First-principles data

When AsCuIn2Se2 (space group I-4m2, No. 119) (+3% biaxial strain parallel to (001)) is calculated with r2SCAN, the relative change in the (001) interplanar spacing is -3.908 %.
We ran r2SCAN on Ga2MgN4Si (space group I-42m, No. 121) (-1.5% biaxial strain parallel to (001)) and found that its relative change in the (001) interplanar spacing is 1.836 %.
We ran r2SCAN on MgCu4P2 (magnesium copper phosphide) (space group P4_2/mnm, No. 136) (-0.8% biaxial strain parallel to (001)) and found that its relative change in the (001) interplanar spacing is 0.820 %.
When Sc2AlN3 (scandium aluminum nitride) (space group I4/mmm, No. 139) (+2% biaxial strain parallel to (001)) is calculated with HSE06, the relative change in the (001) interplanar spacing is -1.279 %.